With GGA-PBEsol, we obtain for VTaC2 (P4/mmm) (cell parameters taken from TaVN2) a density of states within about 0.2 eV of the Fermi level of 0.468 states/eV per atom and a mean Fermi velocity of 5.518 10⁵ m/s.

Calculations on NiCoSi2 (Pmn2_1) (cell parameters taken from PtNiSi2) with WC yield a density of states within about 0.2 eV of the Fermi level of 0.374 states/eV per atom.

Calculations on V2TiWSi4 (Pmm2) with WC yield a density of states within about 0.2 eV of the Fermi level of 0.483 states/eV per atom.

Calculations on GaAgLa2Sb4 (P-4m2) with GGA-PBE yield a density of states within about 0.2 eV of the Fermi level of 0.423 states/eV per atom.

Calculations on AlCuNi (I4mm) ((100)-plane biaxial strain: -2%) with GGA-PBEsol yield a density of states within about 0.2 eV of the Fermi level of 0.455 states/eV per atom, a mean Fermi velocity of 6.513 10⁵ m/s and an energy relative to the unstrained cell of -0.651 meV/atom.

Calculations on δ-tungsten mononitride (P-6m2) (external pressure of 10 GPa) with r2SCAN meta-GGA yield a density of states within about 0.2 eV of the Fermi level of 0.479 states/eV per atom and a mean Fermi velocity of 7.511 10⁵ m/s.

Calculations on zinc-blende gallium bismide (F-43m) ((110)-plane biaxial strain: -1%) with PBEsol+SOC yield a density of states within about 0.2 eV of the Fermi level of 0.135 states/eV per atom.

With r2SCAN meta-GGA, we obtain for Ti3HfSi2Ge2 (Pm) ((001)-plane biaxial strain: -2.25%) a density of states within about 0.2 eV of the Fermi level of 0.307 states/eV per atom, an energy relative to the unstrained cell of 14.33 meV/atom and a mean in-plane stress, positive in tension of -6.345 GPa.

Calculations on TaHf2Y (Pmm2) ((001)-plane biaxial strain: -2.4%) with GGA-PBE yield a density of states within about 0.2 eV of the Fermi level of 1.081 states/eV per atom, an energy relative to the unstrained cell of 15.46 meV/atom and a mean in-plane stress, positive in tension of -4.301 GPa.

Calculations on BaCaCu2O4 (Amm2) with GGA-PBEsol yield a density of states within about 0.2 eV of the Fermi level of 0.187 states/eV per atom.

Calculations on TiGe2TaO6 (Fm-3m) (external pressure of 16 GPa) with GGA-PBEsol yield a density of states within about 0.2 eV of the Fermi level of 0.397 states/eV per atom.

With GGA-PBEsol, we obtain for Fe5Y (P6/mmm) a density of states within about 0.2 eV of the Fermi level of 0.890 states/eV per atom, a spin polarisation near the Fermi level of 4.93 % and a largest spin moment on one atom of 1.948 μB.

With r2SCAN meta-GGA, we obtain for CdPt6Li (P4/mmm) a density of states within about 0.2 eV of the Fermi level of 0.703 states/eV per atom.

With DFT-LDA, we obtain for orthorhombic NiGe (Pnma) a density of states within about 0.2 eV of the Fermi level of 0.266 states/eV per atom.

With revPBE, we obtain for nickel disilicide (NiSi2) (Fm-3m) (uniaxial [001] strain of -1%) a density of states within about 0.2 eV of the Fermi level of 0.305 states/eV per atom, a mean Fermi velocity of 7.004 10⁵ m/s, an energy relative to the unstrained cell of 0.355 meV/atom and a uniaxial stress, positive in tension of -0.796 GPa.

With GGA-PBE, we obtain for Ta2Zr2HfN5 (R-3m) a density of states within about 0.2 eV of the Fermi level of 0.344 states/eV per atom.

Calculations on Ni3Pd2PtFe2 (Pmm2) with GGA-PBEsol yield a density of states within about 0.2 eV of the Fermi level of 0.836 states/eV per atom, a spin polarisation near the Fermi level of -59.72 % and a largest spin moment on one atom of 3.100 μB.

With PBE+D3(BJ), we obtain for PbZnF6 (P4/mmm) (remark: doubtful) a density of states within about 0.2 eV of the Fermi level of 0.336 states/eV per atom.

With GGA-PBE, we obtain for rock-salt manganese monoxide (remark: not the ground state) a density of states within about 0.2 eV of the Fermi level of 0.461 states/eV per atom, a mean Fermi velocity of 3.573 10⁵ m/s, a spin polarisation near the Fermi level of 42.24 % and a largest spin moment on one atom of 4.212 μB. As measured, it has an ordered moment of 5 μB (for Mn, neutron diffraction).

With rSCAN, we obtain for molybdenum diphosphide (MoP2) (Cmc2_1) a density of states within about 0.2 eV of the Fermi level of 0.160 states/eV per atom.

With r2SCAN meta-GGA, we obtain for WRuCN (P-6m2) (external pressure of 3 GPa) a density of states within about 0.2 eV of the Fermi level of 0.633 states/eV per atom.

Calculations on NiCo2Fe (P-6m2) with revPBE yield a density of states within about 0.2 eV of the Fermi level of 1.055 states/eV per atom, a mean Fermi velocity of 2.605 10⁵ m/s, a spin polarisation near the Fermi level of -61.50 % and a largest spin moment on one atom of 2.328 μB.

Calculations on Ga2SbBr (P-6m2) with DFT-LDA yield a density of states within about 0.2 eV of the Fermi level of 0.222 states/eV per atom.

Calculations on TiHfCSi (R3m) ((0001)-plane biaxial strain: +4.5%) with PBE+SOC yield a density of states within about 0.2 eV of the Fermi level of 0.467 states/eV per atom and a mean Fermi velocity of 4.156 10⁵ m/s.